Computed values

the reaction of the SiGe model cluster Ge(SiH3)2(OH)-SiH3 with HF2⁻ and NH4⁺ in water that breaks the Ge–Si bond (reactants plus 3 explicit H2O, preformed etchant complex conc. 1 M, direct non-adduct route) was studied in PBE0-D3(BJ)/SMD//B3LYP-D4 (remark: this method missed its lab check; the change with temperature is unreliable; ωB97M-V's barriers for Ge and SiGe are far above those from measured etch rates), where its per-bond log10 TST rate (rate in s⁻¹) for 1 M preassociated etchant at T = 80 °C equals -11.4.

F atom adsorption on the (110) surface of tungsten (W) (Im-3m, no. 229) (unreconstructed vicinal (5 4 -1) surface, steps along [1-11], terrace width 11.6 Å, one F per 8.2 Å of step length, F at a step site, bound to 2 step-edge W) was studied in DFT (PBEsol) (remark: not checked against measurements), where its energy relative to the most stable terrace site equals -0.88 eV.

The Be-Ca pair (BeGa–CaGa) in gallium nitride (GaN) (total magnetic moment 1 μB for q = +1 and 0 μB for q = 0) was studied in DFT (r2SCAN) (remark: one charge would lose its carrier to a band; from an extrapolated curve; such values missed their lab check), where its Franck–Condon energy EFC in final charge state +1, from the ground-state geometry of initial charge state 0 equals 0.60 eV and its Huang-Rhys parameter for charge state +1, from the relaxed geometry of charge state 0 equals 12.

Within DFT (r2SCAN), niobium disilicide (NbSi2) (P6222, no. 180) (C40, [-12-10](0001) shear, all other σij = 0) (remark: this method missed its lab check) is found to have a theoretical strength in shear τth (first local maximum of the Cauchy stress) of 23.2 GPa and a theoretical strength as a fraction of the shear modulus (τth/μ) of 0.159.

A vacant N lattice site in indium nitride (InN) (charge state +1) was studied in r2SCAN + T-matrix (remark: not checked against measurements; the defect's scattering is probably a little low; a charged defect's resonance can depend on the cell's size; a lower structure may have been missed; this charge state may not be the stable one), where its lowest resonant phonon-scattering frequency, sharp or broad, from the scattering phase shifts equals 1.5 THz.

Within HISS + one-dimensional multiphonon theory with HSE06 coupling, Sb on Si's site in Si2N2O (Cmc21) (net spin 1 μB at charge 0 and 0 μB at charge -1) (remark: such values missed their lab check badly, and real capture can be far faster) is found to have a direct multiphonon electron capture cross-section at 300 K, charge state 0 of 1.5e-22 cm².

Within r2SCAN ΔSCF on r2SCAN+rVV10 geometries, a surface O atom (bonded to 3 La, and to Al of the adsorbate; 0.3 Å below the adsorbate-free surface's top heavy atom) beside the adsorbed product of the step O-AlCl2* + H2O → O-AlCl(OH)* + HCl (earlier: AlCl3 monomer binds at O-H and loses Cl as HCl) on hydroxylated hexagonal La2O3(0001) (10.0 OH/nm²) (adsorbed at an areal density of 0.83/nm²) (remark: its lab check passed, but had no case like this; one of several forms of this termination; the surface is metastable, as it has a lower form; the product may have lower forms; a little less sure, as it converged slowly) is found to have an O 1s core ionization energy (relative to the vacuum level of the surface with no adsorbate, calibrated using one experimental peak) of 532.84 eV.

The reaction O-H* + InEt3 → O-InEt2* + C2H6 (first ligand exchange) on α-Al2O3(0001) hydroxylated to 15.3 bridging OH/nm² (in-plane supercell area of 1.37 nm²) was studied in r2SCAN+rVV10, where its slab HOMO energy vs. vacuum after reaction (any gas-phase product removed) equals -4.96 eV, its E_LUMO − E_vac of the slab after reaction, with any gaseous byproduct removed equals -0.94 eV and its Δμz per cell (z outward, surface after the step minus surface before, any gaseous product removed) equals -0.39 e Å.

The band of the Mo-F stretch of F bonded to Mo and W (mixed with the W-F stretch of F bonded to Mo and W; 2 modes per cell) at the reacting site after the step WF4* → WF3* + F* (earlier: WF6 dissociates at its bond to F, then the fragment gives F to the face) on clean Mo(110) surface (in-plane cell area of 1.1 nm²) was studied in r2SCAN+rVV10 (remark: not checked against measurements; the product may have lower forms), where its IIR per cell (E ⊥ surface) equals 4.9 km/mol.

Within DFT (PBEsol), a single Ge adatom on the Pd(111) surface (remark: the same calculation in r2SCAN+rVV10 missed its lab check on barriers) is found to have a hopping barrier along the easiest diffusion direction of 0.217 eV.

a-In-Ga-Zn-O (In:Ga:Zn = 5:1:6) containing an Cl_i defect (averaged across sites) was studied in DFT (r2SCAN) (remark: a learned potential made the glass; not checked against measurements; a lower hop is often missed; one hop doesn't show how mobile it is), where its minimum Cl jump barrier, charge state -1 equals 1.55 eV.

Within binary-encounter-Bethe (BEB) theory on G0W0 levels//ωB97X-D3(BJ), gaseous NHBr2 (name: dibromoamine) (remark: this method missed its lab check) is found to have a maximum total electron-impact ionization cross section of 10.7 Å².

The band of the symmetric B-H stretch of BH2 bonded to two Ge (one mode per cell) at the reacting site after the step B2H6(g) → BH3* + BH3(g) (at the two atoms of one dimer (bare Ge and bare Ge)) on Ge(001)-2×1 with adsorbed H on all spectator sites (in-plane cell area of 2.6 nm²) was studied in DFT (PBEsol) (remark: not checked against measurements; the product may have lower forms; rough, from few k-points), where its IR intensity per cell summed over both in-plane directions equals 0.5 km/mol.

Within r2SCAN+rVV10, the Pt(111)/wz-AlN(0001)/Pt(111) heterostructure under short-circuit conditions (8 cation planes thick, fcc Pt strained to fit the film, abrupt single-domain model, with 1/3 N removed for each outermost cation at its top interface, polarized toward the top interface, at the interface that the polarization points away from) (remark: not checked against measurements; an electrode reconstructed) is found to have an areal density of N(film)–Pt(electrode) contacts of 12.0 per nm², a minimum distance between N in the film and Pt in the electrode of 2.17 Å, a mean interfacial bond length between film N and electrode Pt of 2.18 Å, an areal density of Al(film)–Pt(electrode) contacts of 28.0 per nm², a minimum distance between Al in the film and Pt in the electrode of 2.75 Å and a mean interfacial bond length between film Al and electrode Pt of 2.99 Å.

Within TASK, an N vacancy with added H near the interface of Al2SiO5 on GaN(0001) (1.5 Å into the GaN from interface 1, the Ga face, (0001), of GaN against Al2SiO5) (remark: one site in one model; a metastable level in HSE06; the passivant doesn't stay bonded at the defect; the same calculation in HSE06 missed its lab check) is found to have a +1/0 CTL relative to the GaN VBM of 1.47 eV.

An O atom (bonded to 2 In and 1 Ga; 3.83 Å from the defect) at interstitial H (charge +1; as a hydroxyl; nearest metals Ga at 2.3 Å, Ga at 2.4 Å, In at 2.8 Å, Ga at 2.9 Å and In at 3.0 Å) in a-InGaZnO (In:Ga:Zn = 1:2:1) was studied in HSE06 on r2SCAN geometries (remark: such values missed their lab check; a learned potential made the glass; includes a lasting rearrangement of the glass), where its ¹⁷O C_Q equals 5.46 MHz.